Calculated properties

[r²SCAN+rVV10] Na2TiO3 (P21/c): energy of formation = -2.68 eV/atom; vs measured: Na2TiO3 (phase not stated): formation enthalpy -1591.2 kJ/mol (298 K)
[DFT-HSE06] In2AsSeBr (Cmc21): energy of formation = -0.60 eV/atom
[DFT-HSE06] LiGaGeO4 (Imma): energy of formation = -1.95 eV/atom
[rev-vdW-DF2] CsClF (I4/mmm): energy of formation = -1.98 eV/atom
[r²SCAN+rVV10] TlTcO4 (thallium pertechnetate) (P213): energy of formation = -1.45 eV/atom
[DFT-HSE06] HgNbO3 (C2/m): energy of formation = -2.02 eV/atom
[r²SCAN+rVV10] NaBaP (P4/nmm): energy of formation = -0.97 eV/atom
[DFT-r2SCAN] TcSiP (Cmc21): energy of formation = -0.51 eV/atom
[r²SCAN+rVV10] AuNbO2Br4 (I4/m): energy of formation = -0.87 eV/atom
[DFT-r2SCAN] Na5Pt3B (P-62m): energy of formation = -0.11 eV/atom
[rev-vdW-DF2] Pb3As2 (R-3m): energy of formation = -0.03 eV/atom
[DFT-r2SCAN] zircon-type neodymium vanadate: energy of formation = -3.25 eV/atom
[DFT-PBEsol] BaCuSi (P-6m2): energy of formation = -0.28 eV/atom
[r²SCAN+rVV10] PbLa2S4 (P2221): energy of formation = -2.00 eV/atom
[r²SCAN+rVV10] Ac2PdSb2Te2 (P4mm): energy of formation = -1.32 eV/atom
[DFT-r2SCAN] TiCuGa (P-6m2): energy of formation = -0.37 eV/atom
[DFT-PBEsol] AgGa (R-3m): energy of formation = -0.03 eV/atom
[r²SCAN+rVV10] BiCdO2I (I4mm): energy of formation = -1.16 eV/atom
[optB86b-vdW] Bi2AsS2 (C2/m): energy of formation = -0.27 eV/atom
[DFT-r2SCAN] LaN3 (C2/m): energy of formation = -0.69 eV/atom
[vdW-DF2] N3Br (bromine azide) (Pmc21): energy of formation = 0.89 eV/atom
[DFT-PBEsol] SrPbGeS4 (Ama2): energy of formation = -0.97 eV/atom
[DFT-r2SCAN] andalusite (Al2SiO5): energy of formation = -3.21 eV/atom; vs measured: formation enthalpy -2590.3 kJ/mol (andalusite, 298 K)
[DFT-r2SCAN] LiCuSi (P-3m1): energy of formation = -0.09 eV/atom